DFT results

diffusion of the interstitial C along the coincidence interface of tetragonal MoSi2(110) with Ta-terminated WC-type TaN(0001), matched at 4:9 surface cells, rotated by 0.1°, TaN strained by 2.8% and 2.5% / DFT-r2SCAN (remark: this method missed its lab check; an idealized interface) / segregation energy relative to the same defect in bulk MoSi₂ (negative = favourable): -4.11 eV